Calculated properties

formula; system; functional; remark; result
clean Ru(0001) surface; "reaction Ru(tmm)(CO)3 → C7H5O3Ru* + H* (by C-H scission; Ru(tmm)(CO)3 = tricarbonyl(trimethylenemethane)ruthenium) at a full inhibitor layer of 3-hexyne (bound by hexyne → C6H9* + ½ H2; 3.2 per nm²), 1.57 nm² cell"; rev-vdW-DF2//r2SCAN+rVV10; "not checked against measurements; the inhibitors move aside, over an unknown barrier"; "transition-state energy (relative to the separated reactants) 1.72 eV; activation barrier (from the adsorbed state) 2.06 eV; shift of the transition-state energy by the inhibitor (inhibited less uninhibited surface, each at its best site) 4.75 eV; reaction energy (from the separated reactants to the adsorbed products) 0.87 eV"
amorphous SiO2 after drying, with exposed, strained Si and a free OH coverage of 1.4 per nm²; "reaction MoO2Cl2 → MoO2Cl2* (in which the surface's O-Si bond parts) at a full inhibitor layer of butanethiol (bound by BuSH → C4H9S* + H*; 0.7 per nm²), 1.45 nm² cell"; r2SCAN+rVV10; "not checked against measurements; an unconfirmed saddle; one patch of a glass that a learned potential made; the slab has a lower form"; "transition-state energy (relative to the separated reactants) -0.58 eV; activation barrier (from the adsorbed state) 0.16 eV"
amorphous HfO2 surface with an OH density of 6.7 nm⁻²; "reaction [C6H6N]* + HfCp(NMe2)3 → NMe2* + [C6H6N]Hf(C5H5)(NMe2)2 (HfCp(NMe2)3 = (cyclopentadienyl)tris(dimethylamido)hafnium) at a full inhibitor layer of aniline (bound by aniline + OH* → C6H6N* + H2O; 4.2 per nm²), 1.19 nm² cell"; ωB97M-V//r2SCAN+rVV10; "not checked against measurements; from a constrained structure, not a true saddle; one patch of a glass that a learned potential made"; "transition-state energy (relative to the separated reactants) 2.62 eV; activation barrier (from the adsorbed state) 3.47 eV"
amorphous Al2O3 with 7.2 OH per nm²; "reaction O-H* + MoO2Cl2 → O-MoO2Cl* + HCl at a full inhibitor layer of butylamine (bound by BuNH2 + OH* → C4H10N* + H2O; 3.6 per nm²), 1.11 nm² cell"; HSE06-D3(BJ)//r2SCAN+rVV10; "not checked against measurements; an unconfirmed saddle; one patch of a glass that a learned potential made; the slab has a lower form"; "transition-state energy (relative to the separated reactants) -0.48 eV; activation barrier (from the adsorbed state) 0.64 eV"
clean W(110) surface; "reaction Ru(EtCp)(dmpd) → C14H19Ru* + H* (by C-H scission; Ru(EtCp)(dmpd) = (2,4-dimethylpentadienyl)(ethylcyclopentadienyl)ruthenium), 1.13 nm² cell"; rev-vdW-DF2//r2SCAN+rVV10; "r2SCAN+rVV10 missed its lab check on barriers; from a constrained structure, not a true saddle"; transition-state energy (relative to the separated reactants) -1.69 eV
amorphous Si3N4 with 4.3 NH2 and 4.3 NH per nm²; "reaction N-[C3H7Cl2Si]* + HfCl4 → N-HfCl3* + [C3H7Cl2Si]Cl at a full inhibitor layer of trichloro(propyl)silane (bound by Si(nPr)Cl3 + H* → SiC3H7Cl2* + HCl; 2.6 per nm²), less one molecule per cell,, 1.16 nm² cell"; ωB97M-V//r2SCAN+rVV10; "not checked against measurements; an unconfirmed saddle; its edge-sharing tetrahedra may be unusually reactive; one patch of a glass that a learned potential made; the slab has a lower form"; "transition-state energy (relative to the separated reactants) 0.64 eV; activation barrier (from the adsorbed state) 1.26 eV"